At the DFT (PBEsol) level, MnPd4 (I4/m) (remark: not the ground state) shows a net spin moment of 0.96 μB/atom.